Calculated properties

formula, space group, case, method, remark, isotropic component of the ⁹¹Zr hyperfine tensor [MHz]
monoclinic zirconium(IV) oxide, P21/c, "fluorine–hydrogen complex (F_i–H_i), charge +1, spin 1/2, about C1 symmetry, nucleus: Zr with 7 O at 2.07 to 2.24 Å, 2.19 Å from the atom with the most spin", r2SCAN on HSE06 geometries, the isotropic part is numerically unsure by about 3 MHz; the isotropic part lacks core polarization; in a test radical the isotropic part was over 25% off the all-electron value, 10.4